Simulation summary

With optB88-vdW, we obtain for HfPd₃Ga₂ (P3̄m1) a density of states within about 0.4 eV of the Fermi level of 0.467 states/eV per atom. With OFR2, we obtain for Zr_Y (q = 0) in YZrB₄ (P6/mmm) (24-atom cell) a density of states within about 0.4 eV of the Fermi level of 0.190 states/eV per atom. With HSE06 hybrid DFT, we obtain for Laᵢ (q = 0) in MgLa₉Sn₂ (P4/mmm) (24-atom cell) a density of states within about 0.4 eV of the Fermi level of 0.900 states/eV per atom. With GGA-PBEsol, we obtain for CoCu7Pd (Imm2) a density of states within about 0.4 eV of the Fermi level of 0.707 states/eV per atom, a spin polarisation near the Fermi level of -52.42 %, a largest spin moment on one atom of 1.342 μB and an energy of mixing from CoPd8 and CoCu8 in the I4/mmm structure of -21.71 meV/atom. Calculations on Co_Pd (site 1 of 3) in Pd₂Au₃Cu (C2/m) (1 in 12) with vdW-DF-cx yield a density of states within about 0.4 eV of the Fermi level of 0.505 states/eV per atom and a spin polarisation near the Fermi level of -24.76 %. With r2SCAN+rVV10, we obtain for Br_Se (next to 1 Mo and 2 W) in W₂TiMoSe₈ (Pmm2) (1 in 16) a density of states within about 0.4 eV of the Fermi level of 0.340 states/eV per atom. With HSE06 hybrid DFT, we obtain for Cm₃CdO₄ (Pm3̄m) (remark: not the ground state; doubtful) a density of states within about 0.4 eV of the Fermi level of 0.299 states/eV per atom and a spin polarisation near the Fermi level of -9.76 %. With MS-PBEl, we obtain for Al_Zn (q = 0) in Pt₅ZnAl₂ (Cmmm) (32-atom cell) a density of states within about 0.4 eV of the Fermi level of 0.200 states/eV per atom. With r2SCAN+D3(BJ)-ATM, we obtain for YWO4 (C2/c) a density of states within about 0.4 eV of the Fermi level of 0.432 states/eV per atom. With r2SCAN meta-GGA, we obtain for a neutral Ga vacancy (5-fold site) in BaGa3Si (I4mm) (45-atom cell) a density of states within about 0.4 eV of the Fermi level of 0.259 states/eV per atom. With rMS-RPBEl, we obtain for Ti5Mo (P-1) a density of states within about 0.4 eV of the Fermi level of 1.235 states/eV per atom. Calculations on Ge substituting for Ta (13-fold site) in Ta2Se (P4/nmm) (12.5% Ge) with SCAN+rVV10 yield a density of states within about 0.4 eV of the Fermi level of 0.498 states/eV per atom. With r2SCAN meta-GGA, we obtain for V_Pd (q = 0) (12-fold site) in Pd₅SnSi (P4/mmm) (28-atom cell) a density of states within about 0.4 eV of the Fermi level of 0.238 states/eV per atom. Calculations on Y_Tb in TbCu₄In (F4̄3m) (1 in 4) with EV93 yield a density of states within about 0.4 eV of the Fermi level of 0.628 states/eV per atom, a spin polarisation near the Fermi level of -68.29 %, a net spin moment of the cell of 17.97 μB and a largest spin moment on one atom of 5.743 μB. With optB88-vdW, we obtain for a neutral N interstitial in ScHf5N5 (P-1) (33-atom cell) a density of states within about 0.4 eV of the Fermi level of 0.301 states/eV per atom. With GGA-PBEsol, we obtain for Na_K in KTiF₂Cl₂ (P4/mmm) (1 in 4) a density of states within about 0.4 eV of the Fermi level of 0.397 states/eV per atom, a spin polarisation near the Fermi level of 95.11 %, a net spin moment of the cell of 4 μB and a largest spin moment on one atom of 0.743 μB. Calculations on Zr₂MoN₃ (C2/m) with HSE06 hybrid DFT yield a density of states within about 0.4 eV of the Fermi level of 0.235 states/eV per atom. Calculations on V_Al (q = 0) (next to 8 Ag and 4 Al) in Ag₅Al₃ (Cm) (32-atom cell) with r2SCAN meta-GGA yield a density of states within about 0.4 eV of the Fermi level of 0.264 states/eV per atom. With r2SCAN meta-GGA, we obtain for Ti6NbVCo8 (I4/mmm) (remark: doubtful: the run may have ended in a false, metastable or unconverged electronic or spin state) a density of states within about 0.4 eV of the Fermi level of 0.812 states/eV per atom, a spin polarisation near the Fermi level of 17.33 % and a largest spin moment on one atom of 1.536 μB. Calculations on S_F (6-fold site) in Cs₂RbTiF₆ (I4/m) (1 in 18) with GGA-PBEsol yield a density of states within about 0.4 eV of the Fermi level of 0.460 states/eV per atom, a spin polarisation near the Fermi level of 73.83 %, a net spin moment of the cell of 2 μB and a largest spin moment on one atom of 0.660 μB. With MS-PBEl, we obtain for Y substituting for Ta in Ta (Im-3m) (3.12% Y) a density of states within about 0.4 eV of the Fermi level of 1.305 states/eV per atom. Calculations on Pd_Nb in cubic Nb₃Sn (1 in 24) with r2SCAN meta-GGA yield a density of states within about 0.4 eV of the Fermi level of 0.914 states/eV per atom. With mBEEF, we obtain for Sb substituting for Sn (next to 1 Pt and 1 Sn) in Sr3PtSn3 (P-1) (1 in 12) a density of states within about 0.4 eV of the Fermi level of 0.388 states/eV per atom. With r2SCAN+SOC, we obtain for Ti₄GeN₃ (P6₃/mmc) a density of states within about 0.4 eV of the Fermi level of 0.455 states/eV per atom.